Relaxed structures from a DFT study of a Si dangling bond (backed by one Ge, one O and one Si) near the interface of HfO2/SiO2 on Si0.5Ge0.5(001) strained to Si

They can include metastable forms and reference structures, such as a clean host or a free molecule. Learned potentials proposed many of the starting structures, and made any amorphous part.

A reaction's end (Ge40H4Hf33O130Si82), relaxed in r2SCAN:
289
Lattice="10.8885 0 0 0 10.8885 0 1.0953 -0.3708 38.3968" pbc="T T T"
O 2.841 2.741 0.009
O 8.306 8.118 0.056
Si 9.457 9.263 0.143
Si 4.03 3.852 0.166
Si 1.966 7.044 0.245
Si 4.031 9.429 0.232
Si 1.59 1.73 0.27
Si 7.208 6.958 0.347
Si 7.481 1.8 0.429
Si 9.114 3.608 0.438
Si 0.198 8.098 1.442
Si 2.826 0.084 1.497
Si 5.642 2.741 1.546
Ge 5.596 8.215 1.533
Si 8.472 0.035 1.573
Si 3.022 5.48 1.582
Ge 0.066 2.783 1.677
Si 8.302 5.401 1.682
Si 4.247 1.372 2.912
Si 9.754 6.781 2.938
Ge 1.535 9.507 2.889
Ge 7.01 9.592 2.945
Ge 1.546 4.182 2.978
Ge 4.313 6.832 3.034
Ge 9.745 1.31 3.115
Ge 6.923 4.081 3.069
Si 5.575 0.014 4.344
Si 2.911 2.736 4.308
Si 8.379 8.162 4.298
Si 8.35 2.726 4.424
Si 0.16 5.475 4.403
Si 2.916 8.214 4.36
Ge 5.631 5.477 4.503
Ge 0.252 10.83 4.457
Ge 6.967 1.347 5.761
Ge 1.611 1.402 5.809
Ge 4.185 4.082 5.803
Si 9.713 4.09 5.796
Ge 1.563 6.825 5.75
Ge 7.064 6.87 5.832
Si 4.267 9.544 5.78
Ge 9.669 9.493 5.793
Si 2.951 0.014 7.199
Si 8.342 0.015 7.171
Ge 5.611 2.73 7.189
Si 11.052 2.726 7.188
Si 8.391 5.446 7.21
Si 2.894 5.494 7.195
Ge 11.066 8.138 7.202
Si 5.611 8.192 7.196
Ge 4.266 1.381 8.643
Si 9.686 1.358 8.561
Ge 1.551 4.104 8.575
Ge 6.988 4.111 8.61
Si 4.265 6.81 8.582
Ge 1.568 9.528 8.582
Ge 7.018 9.536 8.591
Ge 9.697 6.803 8.662
Si 10.974 -0.071 9.919
Ge 5.683 0.03 10.043
Si 8.346 2.703 9.973
Si 2.934 2.804 10.005
Si 5.576 5.451 9.999
Si 2.948 8.17 9.979
Si 8.347 8.193 10.047
Ge 11.103 5.448 10.067
Ge 1.537 1.289 11.17
Ge 9.613 4.106 11.403
Ge 6.959 6.798 11.395
Ge 4.306 9.518 11.41
Ge 7.04 1.406 11.504
Si 4.279 4.126 11.473
Ge 1.599 6.867 11.452
Si 9.684 9.534 11.457
Si 2.91 0.073 12.642
Ge 10.973 2.546 12.616
H 1.526 3.406 12.704
Si 8.302 5.491 12.838
Si 11.04 8.177 12.825
Si 8.357 -0.02 12.922
Si 5.625 2.762 12.881
Si 3.006 5.563 12.869
Ge 5.694 8.201 12.912
Ge 1.615 9.596 14.048
Si 4.228 1.331 14.129
Ge 1.539 4.251 14.204
Si 9.713 6.788 14.185
Ge 9.754 1.304 14.328
Ge 6.969 4.133 14.322
Ge 4.243 6.925 14.402
Ge 7.048 9.553 14.495
Si 2.637 2.52 15.372
Si 0.567 0.178 15.538
Si 8.712 3.029 15.53
Si 3.279 8.816 15.547
Si 5.052 10.478 15.512
Si 10.932 5.369 15.626
Si 5.861 5.79 15.667
Si 8.287 7.837 15.762
O 1.586 1.393 15.924
O 9.788 4.159 16.006
O 7.065 6.804 16.091
O 3.119 3.283 16.726
O 8.171 2.22 16.843
H 5.281 0.097 16.896
O 2.529 8.704 17.027
O 11.228 10.273 16.952
O 5.142 5.426 17.078
O 8.98 8.062 17.248
Si 1.318 9.366 17.902
Si 2.631 3.358 18.272
O 6.513 3.577 18.26
O 10.074 5.893 18.336
Si 7.887 2.726 18.354
O 1.106 3.946 18.395
Si 5.336 4.66 18.477
Si 9.834 7.488 18.514
O 11.269 8.232 18.568
O 9.269 3.45 18.843
O 2.722 1.876 18.891
O 3.851 4.198 18.965
Si 10.55 4.471 18.98
O 1.993 10.246 19.077
O 7.47 1.503 19.299
O 5.95 5.596 19.648
Si 2.109 0.765 19.875
O 9.04 7.74 19.941
O 0.612 1.3 20.235
O 6.702 10.076 20.315
Si 7.568 0.55 20.587
O 10.78 4.724 20.551
O 9.167 0.27 20.759
Si 6.418 5.195 21.149
O 2.979 0.599 21.22
Si 10.424 1.045 21.388
O 7.867 4.54 21.402
Si 9.237 7.995 21.537
Hf 6.036 8.807 21.647
O 5.323 4.155 21.781
O 6.418 6.667 21.853
O 10.41 8.955 21.898
O 7.118 1.213 21.982
O 3.295 5.763 21.997
O 10.061 2.425 22.237
Hf 9.756 4.473 22.155
O 4.182 8.24 22.215
O 9.359 6.586 22.397
O 7.9 8.578 22.373
O 2.884 3.151 22.512
Si 3.926 4.371 22.532
O 1.585 7.698 22.482
O 11.068 0.284 22.67
Si 3.05 7.19 22.702
O 5.43 10.284 22.91
Hf 3.184 1.042 23.134
Hf 0.724 9.237 23.448
O 11.327 4.822 23.476
O 2.615 9.96 23.621
Hf 7.623 6.647 23.662
Hf 6.614 0.858 23.87
O 4.941 1.969 23.919
O 1.618 1.818 24.067
O 3.875 4.61 24.189
O 6.507 5.02 24.151
Hf 10.465 1.544 24.291
O 8.44 1.991 24.339
O 8.896 4.875 24.278
O 3.383 7.215 24.377
O 5.919 7.627 24.371
Hf 1.879 3.834 24.505
Hf 4.473 9.2 24.455
O 11.497 7.833 24.988
Hf 10.466 6.038 25.066
O 8.769 7.462 25.117
O 10.665 10.605 25.064
O 6.252 10.156 25.225
Hf 7.539 3.616 25.342
Hf 5.077 5.935 25.314
O 3.748 0.347 25.384
O 11.03 3.082 25.589
O 1.415 5.487 25.799
O 6.616 1.679 25.881
Hf 4.579 2.209 26.056
O 2.75 3.015 26.23
O 5.624 4.021 26.26
Hf 2.191 7.324 26.338
O 3.75 8.781 26.359
O 6.735 6.279 26.653
O 3.795 6.032 26.838
O 9.823 5.999 26.939
O 8.634 9.774 26.854
Hf 6.85 -0.24 27.09
Hf 8.332 7.592 27.113
Hf 10.554 10.424 27.117
O 1.486 0.78 27.175
O 8.031 3.763 27.235
O 1.313 9.124 27.197
Hf 3.052 10.48 27.232
O 9.955 1.457 27.361
Hf 0.97 2.72 27.485
O 4.724 0.892 27.682
O 6.527 8.819 27.886
Hf 6.542 4.919 28.22
O 10.006 7.949 28.35
O 1.977 6.908 28.399
O 7.299 1.136 28.523
O 10.422 3.917 28.532
O 2.273 3.795 28.647
Hf 8.909 2.499 28.706
O 4.937 3.668 28.777
Hf 3.41 5.476 28.819
O 8.055 6.176 28.877
Hf 9.987 5.858 29.08
O 5.256 6.389 29.176
O 2.801 9.725 29.194
O 10.652 10.338 29.202
Hf 0.865 8.515 29.307
Hf 5.63 1.884 29.534
O 0.956 1.87 29.673
O 7.329 3.473 29.732
Hf 5.797 8.328 29.716
O 5.442 10.486 29.987
O 3.76 1.51 30.223
O 11.1 6.94 30.443
Hf 2.388 2.972 30.526
O 9.31 1.885 30.601
O 2.939 5.116 30.707
O 7.411 8.201 30.695
Hf 3.639 10.365 30.845
Hf 10.93 0.493 30.912
O 9.565 4.671 31.063
O 4.432 8.47 31.213
O 0.948 9.364 31.216
O 5.878 2.511 31.567
Hf 7.958 3.246 31.722
O 1.976 0.86 31.926
O 1.084 3.693 31.974
Si 10.604 4.506 32.28
Si 7.738 8.404 32.264
O 3.528 3.382 32.398
O 7.103 4.93 32.402
O 9.198 7.844 32.532
Hf 11.191 7.872 32.47
O 9.908 0.093 32.601
O 2.419 7.216 32.586
O 7.488 9.953 32.632
Si 4.859 2.605 32.842
Hf 2.54 5.187 32.783
O 11.26 5.815 32.949
O 7.832 1.706 32.951
O 3.242 9.84 33.022
O 6.526 7.592 33.082
Si 8.434 0.246 33.243
O 4.29 1.12 33.212
Si 2.777 0.477 33.314
O 4.75 5.945 33.264
Hf 4.083 7.953 33.283
O 9.786 3.581 33.375
Si 6.4 5.939 33.416
O 5.461 3.324 34.177
O 11.219 8.721 34.264
O 1.948 0.776 34.63
O 2.464 5.196 34.745
O 7.207 5.839 34.831
O 8.285 0.063 34.866
Si 10.004 3.43 35.038
O 3.444 7.612 35.142
O 11.527 2.876 35.386
O 8.804 2.51 35.573
O 9.668 4.913 35.571
O 9.282 7.464 35.573
O 3.505 2.54 35.653
Si 5.132 2.797 35.703
Si 10.78 8.136 35.695
O 6.213 1.565 35.833
Si 1.976 1.951 35.758
Si 8.515 6.052 35.785
Si 2.467 6.449 35.765
Si 7.825 1.24 35.873
O 11.848 6.976 36.054
O 10.836 9.211 36.945
O 5.464 3.79 36.958
O 1.885 1.247 37.215
O 2.889 5.876 37.23
O 7.91 5.952 37.29
O 8.156 0.778 37.376
H 5.733 9.608 37.386
H 10.684 3.651 37.5
O 4.004 7.94 38.212

A reaction's end (Ge40H4Hf33O130Si82), relaxed in HSE06:
289
Lattice="10.8885 0 0 0 10.8885 0 1.0953 -0.3708 38.3968" pbc="T T T"
O 2.852 2.725 0.023
O 8.317 8.108 0.073
Si 9.465 9.253 0.149
Si 4.034 3.839 0.172
Si 1.974 7.044 0.243
Si 4.037 9.426 0.231
Si 1.602 1.717 0.278
Si 7.482 1.791 0.44
Si 7.215 6.955 0.353
Si 9.11 3.595 0.45
Si 0.207 8.09 1.44
Si 2.837 0.076 1.5
Ge 5.601 8.212 1.534
Si 8.478 0.025 1.572
Si 5.646 2.733 1.551
Si 3.026 5.474 1.574
Ge 0.071 2.778 1.677
Si 8.308 5.395 1.684
Si 4.255 1.364 2.912
Si 9.766 6.772 2.931
Ge 1.543 9.499 2.884
Ge 7.016 9.587 2.944
Ge 1.551 4.183 2.974
Ge 4.319 6.823 3.03
Ge 9.752 1.3 3.111
Ge 6.929 4.074 3.067
Si 5.583 0.01 4.342
Si 2.916 2.731 4.296
Si 8.391 8.152 4.283
Si 8.36 2.72 4.416
Si 0.168 5.475 4.404
Si 2.925 8.209 4.353
Ge 5.636 5.469 4.497
Ge 0.261 10.82 4.451
Ge 6.977 1.345 5.756
Ge 1.619 1.397 5.796
Ge 4.186 4.075 5.793
Si 9.724 4.082 5.785
Ge 1.569 6.832 5.752
Ge 7.08 6.86 5.814
Si 4.274 9.538 5.769
Ge 9.674 9.485 5.784
Si 2.958 0.01 7.185
Si 8.355 0.011 7.16
Ge 5.615 2.726 7.179
Si 11.061 2.718 7.174
Si 8.402 5.435 7.193
Si 2.9 5.489 7.184
Ge 11.074 8.149 7.208
Si 5.629 8.185 7.168
Si 9.7 1.351 8.549
Si 4.291 6.805 8.547
Ge 4.269 1.373 8.631
Ge 1.558 4.096 8.56
Ge 6.998 4.103 8.595
Ge 9.705 6.791 8.646
Ge 7.024 9.531 8.57
Ge 1.567 9.556 8.59
Si 8.349 2.682 9.948
Si 2.982 8.176 9.925
Ge 5.688 0.017 10.024
Si 11 -0.018 9.953
Si 2.946 2.801 9.989
Si 5.589 5.448 9.978
Ge 11.094 5.423 10.049
Si 8.359 8.192 10.018
Ge 1.536 1.373 11.23
Ge 9.629 4.046 11.388
Si 4.302 4.11 11.44
Ge 1.661 6.838 11.363
Ge 6.96 6.815 11.37
Ge 4.299 9.518 11.395
Si 9.687 9.53 11.429
Ge 7.049 1.377 11.489
Si 2.916 0.085 12.626
Ge 11.062 2.661 12.713
Si 11.12 8.174 12.708
Si 8.277 5.448 12.772
Si 2.978 5.494 12.821
Si 8.36 -0.05 12.915
Si 5.627 2.736 12.854
Ge 5.647 8.16 12.899
Si 10.024 6.495 13.908
Ge 1.473 4.168 14.045
Ge 1.614 9.594 14.016
Si 4.205 1.348 14.126
Ge 9.749 1.304 14.25
Ge 6.977 4.099 14.29
Ge 4.205 6.874 14.382
Ge 6.944 9.587 14.447
H 9.234 7.699 14.885
Si 2.6 2.559 15.335
Si 0.547 0.197 15.486
Si 8.72 2.995 15.502
Si 3.249 8.789 15.524
Si 4.985 10.485 15.5
Si 10.992 5.311 15.645
Si 5.867 5.755 15.622
O 1.574 1.4 15.874
Si 8.103 8.011 15.91
O 9.803 4.118 15.958
O 7.138 6.733 15.983
O 3.072 3.308 16.702
O 8.149 2.224 16.826
H 5.269 0.059 16.889
O 11.207 10.283 16.899
O 2.49 8.698 17.001
O 5.204 5.436 17.068
O 8.865 8.112 17.341
Si 1.288 9.39 17.861
Si 2.601 3.394 18.246
Si 7.877 2.722 18.337
O 6.482 3.54 18.279
O 1.082 3.996 18.389
O 10.034 5.932 18.367
Si 5.336 4.656 18.466
O 11.221 8.277 18.542
Si 9.8 7.518 18.553
O 9.243 3.48 18.811
O 2.679 1.919 18.879
O 3.834 4.228 18.923
Si 10.52 4.499 18.976
O 1.971 10.279 19.026
O 7.504 1.487 19.284
O 5.95 5.584 19.642
Si 2.081 0.786 19.843
O 9.032 7.771 19.983
O 0.582 1.295 20.223
O 6.699 10.074 20.31
O 10.742 4.718 20.549
Si 7.562 0.548 20.582
O 9.155 0.262 20.79
O 2.955 0.618 21.185
Si 6.402 5.197 21.15
Si 10.416 1.044 21.393
O 7.843 4.542 21.422
Si 9.216 8.001 21.579
Hf 6.022 8.804 21.639
O 5.296 4.172 21.779
O 6.403 6.669 21.849
O 7.092 1.216 21.966
O 3.269 5.777 22.007
O 10.377 8.959 21.965
O 10.053 2.422 22.24
Hf 9.735 4.473 22.162
O 4.177 8.241 22.212
O 9.338 6.583 22.412
O 7.872 8.57 22.395
O 2.869 3.167 22.51
Si 3.905 4.387 22.534
O 1.581 7.724 22.486
O 11.08 0.294 22.667
Si 3.04 7.207 22.708
O 5.437 10.27 22.911
Hf 3.158 1.054 23.101
O 11.298 4.817 23.485
Hf 0.727 9.253 23.47
O 2.624 9.978 23.612
Hf 7.599 6.645 23.672
Hf 6.602 0.859 23.857
O 4.911 1.946 23.906
O 1.611 1.832 24.059
O 3.86 4.617 24.187
O 6.491 5.019 24.162
Hf 10.461 1.556 24.287
O 8.429 1.993 24.338
O 8.876 4.877 24.286
O 3.372 7.229 24.379
O 5.901 7.62 24.386
Hf 1.865 3.843 24.512
Hf 4.467 9.211 24.466
O 11.488 7.841 24.997
Hf 10.448 6.046 25.065
O 8.755 7.453 25.122
O 10.666 10.623 25.067
O 6.248 10.166 25.225
Hf 5.064 5.929 25.327
O 3.74 0.337 25.407
Hf 7.521 3.618 25.351
O 11.028 3.075 25.594
O 1.399 5.496 25.79
O 6.596 1.687 25.859
Hf 4.559 2.197 26.041
O 2.737 3.017 26.226
O 5.607 4.017 26.268
Hf 2.18 7.327 26.346
O 3.734 8.784 26.364
O 6.725 6.275 26.662
O 3.777 6.036 26.843
O 9.814 6.005 26.941
O 8.636 9.776 26.856
Hf 6.853 -0.237 27.087
Hf 8.327 7.588 27.12
Hf 10.555 10.436 27.123
O 1.484 0.78 27.19
O 8.011 3.76 27.244
O 1.307 9.129 27.209
Hf 3.046 10.479 27.25
O 9.957 1.463 27.375
Hf 0.963 2.718 27.494
O 4.718 0.908 27.683
O 6.534 8.829 27.892
Hf 6.537 4.924 28.231
O 1.968 6.908 28.402
O 10 7.94 28.358
O 7.288 1.146 28.513
O 10.413 3.919 28.534
Hf 8.9 2.504 28.712
O 2.268 3.792 28.652
O 4.935 3.687 28.804
Hf 3.405 5.475 28.826
O 8.051 6.179 28.879
Hf 9.983 5.862 29.081
O 5.244 6.403 29.177
O 2.797 9.723 29.21
O 10.649 10.334 29.201
Hf 0.857 8.515 29.311
Hf 5.624 1.889 29.533
O 0.951 1.873 29.689
O 7.325 3.469 29.742
Hf 5.799 8.338 29.722
O 5.436 10.488 29.978
O 3.76 1.512 30.229
O 11.093 6.938 30.445
Hf 2.386 2.974 30.532
O 9.296 1.874 30.599
O 2.925 5.109 30.708
O 7.409 8.214 30.706
Hf 10.921 0.489 30.914
Hf 3.643 10.371 30.855
O 9.57 4.649 31.085
O 4.445 8.485 31.225
O 0.923 9.359 31.218
O 5.882 2.499 31.576
Hf 7.957 3.241 31.731
O 1.975 0.846 31.929
O 1.094 3.688 31.989
Si 10.613 4.492 32.297
Si 7.744 8.407 32.271
O 3.538 3.388 32.392
O 7.106 4.922 32.421
O 9.202 7.845 32.531
Hf 11.19 7.863 32.475
O 9.909 0.099 32.606
O 2.429 7.214 32.589
O 7.497 9.951 32.648
Si 4.857 2.599 32.844
Hf 2.545 5.188 32.787
O 11.271 5.808 32.945
O 7.841 1.705 32.961
O 3.246 9.84 33.025
O 6.539 7.59 33.087
O 4.279 1.119 33.206
Si 8.44 0.247 33.253
Si 2.773 0.472 33.318
O 4.765 5.954 33.275
Hf 4.09 7.953 33.289
O 9.81 3.574 33.401
Si 6.412 5.941 33.426
O 5.453 3.309 34.184
O 11.214 8.708 34.27
O 1.948 0.775 34.633
O 2.474 5.207 34.746
O 7.219 5.844 34.84
O 8.292 0.062 34.874
Si 10.018 3.421 35.061
O 3.454 7.619 35.145
O 11.539 2.868 35.416
O 8.822 2.496 35.586
O 9.668 4.9 35.592
O 9.296 7.45 35.586
O 3.512 2.521 35.664
Si 5.136 2.781 35.71
Si 10.788 8.128 35.703
O 6.225 1.559 35.833
Si 1.984 1.936 35.772
Si 8.522 6.046 35.798
Si 2.481 6.456 35.766
Si 7.835 1.236 35.882
O 11.865 6.98 36.06
O 5.467 3.769 36.966
O 10.841 9.2 36.954
O 1.904 1.224 37.222
O 2.902 5.884 37.228
O 7.913 5.953 37.298
O 8.154 0.779 37.386
H 5.734 9.602 37.384
H 10.672 3.637 37.511
O 4.007 7.943 38.221
